DFT results

1. SnGe (space group P3m1), at 1.5 GPa: WC electronic density of states near the Fermi level (within about 0.2 eV) 0.148 states/eV per atom
2. hexagonal La3NiAl5 (space group P-62m): SevenNet-0 (machine-learned potential) incompressibility 62 GPa